r2SCAN on HSE06 geometries predicts that a Cd-on-Al substitution (Cd_Al) in alpha-Al2O3 in R-3c, No. 167 (charge +1, spin 1, about C3 symmetry, nucleus: O with 3 Al at 1.84 to 1.96 Å and 1 Cd at 2.04 Å, 2.8 Å from the atom with the most spin, mean of 3 alike) has an oxygen-17 quadrupole coupling constant (QCC) of -4.49 MHz and an atomic spin population (Voronoi partitioning) of 0.215 electrons.
r2SCAN on HSE06 geometries gives the Y-Mg pair (Y_Hf–Mg_Hf) in monoclinic HfO2 (charge 0, spin 1/2, about C1 symmetry, nucleus: O with 3 Hf at 2.06 to 2.12 Å, 2.56 Å from the atom with the most spin) an oxygen-17 quadrupole coupling constant (QCC) of -0.86 MHz and an atomic spin population (Voronoi partitioning) of 0.062 electrons.